Simulation summary

Compound; Symmetry; System; Functional; Energy cost of the most favorable two-atom site exchange from a machine learning interatomic potential, in cells relaxed by that potential and not by DFT [eV]; ΔE of the lowest-energy other atomic arrangement vs. the reference crystal by machine-learning force field (minimal cells, or any cell if clearly more stable than the reference, MLFF-relaxed and not DFT-relaxed) [meV/atom]
Ag₂MgSiTe₄; I4̄; pair: Ag Mg; a learned potential; 0.28; 12
ordered Mg₀.₈Zn₀.₂O; C2/m; pair: Mg Zn; a learned potential; -0.01; -1
stannite Cu2ZnGeS4; I-42m; pair: Cu Zn; a learned potential; 0.29; -6
AgZnGaS₃; Cm; pair: Ag Zn; a learned potential; 0.51; 5
Ti₄CN₃; R3̄m; pair: C N; a learned potential; -0.20; -13
Cu₂GaAlS₄; I4̄; pair: Al Ga; a learned potential; -0.02; -1
Sc₃PtCu₂; P3̄m1; pair: Cu Pt; a learned potential; -0.01; -6
AgMg₂GaS₄; I4̄2m; pair: Ag Mg; a learned potential; 0.58; 17